First-principles data

compound	theory	remark	result
the reaction Co(CH2CHCH)* → Co* + CH2CHCH* on Co(0001)	rev-vdW-DF2	the saddle has no imaginary mode on a rigid slab	transition-state Co–C bond length for the bond being broken 2.44 angstrom; total net Bader charge of the adsorbed species in the TS geometry -0.58 e; ZPVE correction to the forward barrier height 0.00 eV
Co(C2H4)Cl* fragmentation step giving CoCl* + C2H4* on a CoAl(110) slab with an Al/Co mixed termination	rev-vdW-DF2	-	transition-state Co–C bond length for the bond being broken 3.11 angstrom; magnitude of the TS imaginary frequency with the slab atoms held fixed 81 cm-1; total net Bader charge of the adsorbed species in the TS geometry -1.09 e; ZPVE correction to the forward barrier height 0.00 eV